Calculated properties

r2SCAN with a full core hole run on amorphous phase of In-Ga-Zn-O with 1:3:2 cation stoichiometry, O atom (of those within 4 Å) whose 1s level changes most at an O vacancy (charge +2) (remark: such values missed their lab check; a learned potential made the glass; some sites include a lasting rearrangement of the glass) finished: shift of the onset of the O K-edge absorption (relative to the same atom without the defect, mean over the 5 sites where it's bonded to 2 Ga and 1 Zn) = -0.46 eV, shift of the onset of the O K-edge absorption (relative to the same atom without the defect, mean over the 3 sites where it's bonded to 3 Ga) = -0.14 eV, shift of the onset of the O K-edge absorption (relative to the same atom without the defect, mean over the 3 sites where it's bonded to 1 In, 2 Ga and 1 Zn) = 0.41 eV, shift of the centroid of the O K-edge absorption (relative to the same atom without the defect, mean over 16 sites) = -0.07 eV, shift of the centroid of the O K-edge absorption (relative to the same atom without the defect, lowest of 16 sites) = -0.66 eV, shift of the centroid of the O K-edge absorption (relative to the same atom without the defect, highest of 16 sites) = 0.44 eV
LAK on r2SCAN geometries run on InAs (F-43m) with 6.25% of the As atoms replaced by P (1.1×10²¹ cm⁻³), periodic doping, neutral charge state, lattice vectors held at pristine r2SCAN+rVV10 values, SOC off (remark: not checked against measurements) finished: theoretical band gap of the undoped host = 0.589 eV, theoretical gap between the doped cell's filled and empty bands (at the sampled k-points) = 0.609 eV
r2SCAN+rVV10 run on hydroxylated monoclinic ZrO2(-111), with 4.5 bridging OH per nm², band of the antisymmetric Mo-O stretch of O bonded to Mo and Zr (2 modes per cell) at the reacting site after the step O-H* + MoO2Cl2 → O-MoO2Cl* + HCl, 1.3 nm² cell (remark: such values missed their lab check in r2SCAN+rVV10; the product may have lower forms) finished: harmonic wavenumber of the band's lowest mode = 818 cm-1, harmonic wavenumber of the band's highest mode = 833 cm-1, harmonic wavenumber (as seen by a field normal to the surface) = 832 cm-1, harmonic wavenumber (as seen by a field parallel to the surface) = 824 cm-1
DD-PBE0 run on peroxo defect of charge +2 arising from hole self-trapping in noncrystalline Ga-Zn oxide (Ga:Zn molar ratio 5:1), on atoms no more than a few Å from an O site at the VB top that originally had Ga–O bonds of 1.88 and 1.91 Å and one Zn–O bond of 1.92 Å (remark: a learned potential made the glass; not checked against measurements, and a related check on crystals missed; one site in one model) finished: transition level below conduction band (+2/0) = 3.16 eV, transition level above valence band (+2/0) = 1.46 eV
harmonic transition-state theory on optB88-vdW//rev-vdW-DF2 run on the reaction HCl* → Cl* + H* on Al-terminated RuAl(100) (remark: the same calculation in rev-vdW-DF2 missed its lab check on barriers; no saddle was found on the path) finished: log10 of the forward rate constant in s⁻¹ (200 °C) = 12.0, log10 of the forward rate constant in s⁻¹ (300 °C) = 12.4, log10 of the forward rate constant in s⁻¹ (400 °C) = 12.7, log10 of the backward rate constant in s⁻¹ (300 °C, per site at unit coverages) = -4.2, log10 of the reaction probability per collision from the gas (300 °C) = -0.1
rev-vdW-DF2//r2SCAN+rVV10 run on initially bare bixbyite In2O3(111), after replacing 5.1 O per nm² by 2 F each, 1.78 nm² cell (remark: a rebuilt layer, which a real surface needn't reach) finished: shift of the vacuum level from the unmodified surface (against the potential deep in the slab) = 0.65 eV
r2SCAN-D4//ωB97X-D3(BJ) run on gaseous ZrF⁺, triplet, cation of: zirconium monofluoride (remark: the singlet is spin-contaminated, so the true gap is probably about twice this) finished: electronic energy of the singlet relative to the triplet = 0.21 eV
r2SCAN+rVV10 run on bare Cu(111), inhibitor layer of butylsilane (bound by SiH3(nBu) → SiC4H11* + ½ H2), 1.48 nm² cell, 0.7 molecules per nm² finished: mean length of the Si-Cu bonds to the surface = 2.36 Å, mean Bader charge of a molecule's largest adsorbed fragment = 0.03 e, change in the cell's dipole moment from the uninhibited surface (positive if its positive end points outward) = 0.46 e Å
ωB97M-V/SMD//B3LYP-D4 run on first transition state in the aqueous oxidation of the Si-H bond of Si(SiH3)2F-H (a cluster model of silicon) by peracetic acid, 3 further explicit waters, etchant at 1 mol/L, multistep oxidation; at this point: Si-O forms and 2 H transfers finished: Si-H Wiberg bond order (bond to the leaving group) = 0.89, intrinsic atomic orbital charge on the central Si = 0.76 e, intrinsic atomic orbital charge on the leaving H = -0.17 e, Si-O Wiberg bond order (forming bond) = 0.36
PBE0-D3(BJ)//ωB97X-D3(BJ) run on post-reaction complex of the silylation SiH3N(CH3)2 + SiHCl3 → SiH3SiCl3 + HN(CH3)2 in the gas phase, S = 0 (remark: not checked against measurements) finished: enthalpy at 298 K relative to the separated reactants = 3.1 kJ/mol
r2SCAN+rVV10 run on anatase polymorph of TiO2 with 1 In and 1 Sb incorporated substitutionally at Ti sites for every 8 formula units, minimum-energy configuration among those examined, symmetry P1, at zero applied stress (remark: not checked against measurements) finished: largest displacement of O from its ideal site = 0.20 Å
ωB97M-V//ωB97X-D3(BJ) run on gas-phase ion-pair dissociation e⁻ + HfF2Cl → HfF2⁺ + Cl⁻ + e⁻ (remark: not checked against measurements) finished: thermochemical threshold energy at 0 K = 9.18 eV